Simulation summary

[PBEsol] MoSi2-type Ti2Pd, aluminum dopant on a palladium site (Al_Pd), 1 in 9: substitution energy = 0.85 eV
[r²SCAN] C2A (Ca2Al2O5) (space group Ima2), silver dopant on a calcium site (Ag_Ca), 1 in 8: substitution energy = 7.24 eV
[r²SCAN+rVV10] Cu8 Mg3 Zr1 (space group P3m1), iron dopant on a copper site (Fe_Cu) (site 1 of 4), 1 in 24 (remark: doubtful: it includes the strain energy of another functional's geometry): substitution energy = 0.82 eV
[vdW-DF-cx] Ge9 Pd25 (space group P-3), gold dopant on a palladium site (Au_Pd) (next to 3 Ge and 9 Pd), 1 in 25 (remark: doubtful: it includes the strain energy of another functional's geometry): substitution energy = 0.55 eV
[PBEsol] Zr3Zn4Se (space group I4/mcm), Mg substituting for Zn, 1 in 16: substitution energy = 0.81 eV
[HSE06] alpha-nickel(II) molybdate, antimony dopant on a nickel site (Sb_Ni) (site 2 of 2), 1 in 4 (remark: doubtful: it includes the strain energy of another functional's geometry): substitution energy = 3.63 eV
[PBEsol+D3(BJ)] Al6P5Sb (space group C2), S substituting for Sb, 1 in 4 (remark: doubtful: it includes the strain energy of another functional's geometry): substitution energy = -1.62 eV
[MACE-MPA-0 (machine-learned potential)] Nb2 Pt1 Te6 (space group C2/m), molybdenum dopant on a niobium site (Mo_Nb), 1 in 10 (remark: doubtful: it includes the strain energy of another functional's geometry): substitution energy = 1.02 eV